Computed values

Crystal	System	Theory	Remark	Change in transition-state energy from the clean surface, with both energies relative to the gas [eV]
reaction Ru(C6H6)(chd)* → Ru(chd)* + C6H6* on Ru(0001) precovered with 7.5 O per nm²	1.59 nm² cell, chd: 1,3-cyclohexadiene	r2SCAN+rVV10//rev-vdW-DF2	the same calculation in rev-vdW-DF2 missed its lab check on clean surfaces' barriers; the clean surface's value is doubtful; DFT didn't follow the whole path; the saddle is mainly another motion than the bond's breaking	0.51
the reaction HCOOH* → CHOH* + O* on Mo(110) precovered with 1.7 PhEt per nm²	1.75 nm² cell, PhEt: ethylbenzene	RPBE//rev-vdW-DF2	the search may have missed a lower arrangement of the layer; the clean surface's cell may differ in width	0.30
the reaction RhCl(CO)2* + O* → RhCl(CO)* + CO2* on Rh(111) precovered with 6.0 O per nm²	1.01 nm² cell	r2SCAN+rVV10//rev-vdW-DF2	the same calculation in rev-vdW-DF2 missed its lab check on clean surfaces' barriers; the layer rearranges into a higher form than its reference, and a lower one may exist; the barrier may be too low, as DFT didn't follow the whole path; the clean surface's value is doubtful; the slab's lower magnetic state isn't used	1.23
reaction Al(CH3)2Cl* → Al(CH3)2* + Cl* on Al-terminated θ-CuAl2(001) precovered with 6.8 CH3 per nm²	simulation cell of 1.46 nm² in the surface plane	optB88-vdW//rev-vdW-DF2	the same calculation in rev-vdW-DF2 missed its lab check on clean surfaces' barriers; the surface itself rearranges; the layer rearranges into a higher form than its reference, and a lower one may exist; the saddle is mainly another motion than the bond's breaking; it binds differently on the clean surface	1.36